DFT results

rhombohedral CdGaSbTe (R3m); GGA-PBEsol (remark: without LO-TO splitting); highest Γ-point phonon frequency 207 cm^-1
Cu2ZnBr4 (I-42m); GGA-PBEsol (remark: without LO-TO splitting); highest Γ-point phonon frequency 209 cm^-1
tetragonal BaPtPdIn₂ (P4/nmm); GGA-PBEsol (remark: without LO-TO splitting); highest Γ-point phonon frequency 173 cm^-1
monoclinic Ba₆PtS₅ (C2/m); GGA-PBEsol (remark: without LO-TO splitting); highest Γ-point phonon frequency 212 cm^-1
orthorhombic Ca₂Ir₂Ni (Immm); PET-OMat-S (machine-learned potential) (remark: without LO-TO splitting); highest Γ-point phonon frequency 237 cm^-1
monoclinic La₃Rh₄Ga₂ (C2/m); PET-OMat-S (machine-learned potential) (remark: without LO-TO splitting); highest Γ-point phonon frequency 228 cm^-1
monoclinic TlHfS₂F (P2₁/m); SevenNet-l3i5 (machine-learned potential) (remark: without LO-TO splitting); highest Γ-point phonon frequency 515 cm^-1
triclinic FePdNi₃ (P1̄); EAM (force field) (remark: without LO-TO splitting); highest Γ-point phonon frequency 279 cm^-1